{"compound": "elemental tin", "space_group": "P6_3/mmc", "method": "DFT-PBEsol", "remark": "doubtful", "density of states within about 0.2 eV of the Fermi energy [states/eV per atom]": 0.061}
{"compound": "NiAs-type TiAs", "space_group": "P63/mmc", "method": "DFT-r2SCAN", "density of states within about 0.2 eV of the Fermi energy [states/eV per atom]": 0.792, "mean magnitude of the group velocity on the Fermi surface [10⁵ m/s]": 2.779}
{"compound": "CsCl-type ruthenium monosilicide", "space_group": "Pm-3m", "system": "+2.4% shear strain between [001] and [110]", "method": "DFT-PBE", "remark": "doubtful", "density of states within about 0.2 eV of the Fermi energy [states/eV per atom]": 0.135}
{"compound": "AlBP2", "space_group": "P-3m1", "method": "DFT-r2SCAN", "density of states within about 0.2 eV of the Fermi energy [states/eV per atom]": 0.270}